DFT results

- Hf<sub>2</sub>N<sub>4</sub>Ta (Fd-3m, cubic): r²SCAN shear modulus μ 109 GPa, elastic modulus (E) 285 GPa